Calculations on a Si dangling bond (backed by two Si and one O) near the interface of SiO2 on Si0.75Ge0.25(001) strained to Si (0.7 Å into the Si0.75Ge0.25 from interface 2, total charge 0, reaction: Si-H + HF → Si-F + H2) with r2SCAN + transition-state theory with a kT/h prefactor (remark: one path at one site in one model; an end point may not be fully relaxed; not checked against measurements) yield a log10 of the zero-point-corrected forward rate per second (at 125 °C) of -1.2 and a log10 of the zero-point-corrected forward rate per second (at 400 °C) of 4.8.
Calculations on a Si dangling bond (backed by three Si) near the interface of HfO2/SiO2 on Si(001) (0.6 Å into the Si from interface 4, the lower (001) face of Si against SiO2, total charge 0, reaction: Si-H → bare Si + H on a nearby anion) with r2SCAN + transition-state theory with a kT/h prefactor (remark: one path at one site in one model; the same calculation in HSE06 missed its lab check) yield a log10 of the zero-point-corrected forward rate per second (at 125 °C) of -16.8 and a log10 of the zero-point-corrected forward rate per second (at 400 °C) of -4.4.